DFT results

According to r2SCAN's bands fitted to HSE06's (with spin-orbit coupling), orthorhombic ordered ZnAs0.5P0.5 (No. 29) (temperature: 600, bands: hse06, carriers: electrons, doping: 19) has a SOC-included HSE06 gap of the input bands of 1.06 eV.
According to r2SCAN's bands fitted to HSE06's (with spin-orbit coupling), trigonal HgTe5 (No. 154) (temperature: 300, bands: hse06, carriers: electrons, doping: 19) has a SOC-included HSE06 gap of the input bands of 1.15 eV.
According to r2SCAN's bands fitted to HSE06's (with spin-orbit coupling), KInSb4 (Fdd2) (temperature: 300, bands: hse06, carriers: electrons, doping: 19) has a SOC-included HSE06 gap of the input bands of 0.43 eV.
At the r2SCAN's bands fitted to HSE06's (with spin-orbit coupling) level, orthorhombic OsSi2 (No. 64) (temperature: 900, bands: hse06, carriers: electrons, doping: 19) shows a SOC-included HSE06 gap of the input bands of 1.39 eV.
According to r2SCAN's bands fitted to HSE06's (with spin-orbit coupling), hexagonal KSbSn (No. 186) (temperature: 600, bands: hse06, carriers: electrons, doping: 19) has a SOC-included HSE06 gap of the input bands of 0.64 eV.
At the r2SCAN's bands fitted to HSE06's (with spin-orbit coupling) level, cubic Cu7NaSe8Ti2 (No. 216) (temperature: 300, bands: hse06, carriers: electrons, doping: 19) shows a SOC-included HSE06 gap of the input bands of 2.10 eV.
According to r2SCAN's bands fitted to HSE06's (with spin-orbit coupling), rhombohedral Ni3O14PdTl4 (No. 166) (temperature: 900, bands: hse06, carriers: electrons, doping: 19) has a SOC-included HSE06 gap of the input bands of 2.00 eV.
According to r2SCAN's bands fitted to HSE06's (with spin-orbit coupling), rhombohedral Ag2HfO3 (No. 161) (temperature: 900, bands: hse06, carriers: electrons, doping: 19) has a SOC-included HSE06 gap of the input bands of 2.56 eV.
According to r2SCAN's bands fitted to HSE06's (with spin-orbit coupling), monoclinic Cu2MoO4 (No. 13) (temperature: 900, bands: hse06, carriers: holes, doping: 19) has a SOC-included HSE06 gap of the input bands of 2.13 eV.
At the r2SCAN's bands fitted to HSE06's (with spin-orbit coupling) level, hexagonal Br2Hf (No. 194) (temperature: 600, bands: hse06, carriers: holes, doping: 19) shows a SOC-included HSE06 gap of the input bands of 0.98 eV.
According to r2SCAN's bands fitted to HSE06's (with spin-orbit coupling), Na2SrCaHg2Bi2 (I-42d) (temperature: 300, bands: hse06, carriers: holes, doping: 19) has a SOC-included HSE06 gap of the input bands of 0.13 eV.
According to r2SCAN's bands fitted to HSE06's (with spin-orbit coupling), tetragonal CdCu4O8Zn (No. 119) has a SOC-included HSE06 gap of the input bands of 2.35 eV.
At the r2SCAN's bands fitted to HSE06's (with spin-orbit coupling) level, orthorhombic SnTe3Zr (No. 70) (temperature: 600, bands: hse06, carriers: holes, doping: 19) shows a SOC-included HSE06 gap of the input bands of 0.94 eV.
At the r2SCAN's bands fitted to HSE06's (with spin-orbit coupling) level, 2H-GaSb (temperature: 900, bands: hse06, carriers: electrons, doping: 19) shows a SOC-included HSE06 gap of the input bands of 0.48 eV.
At the r2SCAN's bands fitted to HSE06's (with spin-orbit coupling) level, tetragonal Cu3Ga3Ge4Hg2Te16 (No. 81) (temperature: 600, bands: hse06, carriers: electrons, doping: 19) shows a SOC-included HSE06 gap of the input bands of 0.93 eV.
At the r2SCAN's bands fitted to HSE06's (with spin-orbit coupling) level, perovskite BaS3Zr shows a SOC-included HSE06 gap of the input bands of 1.75 eV.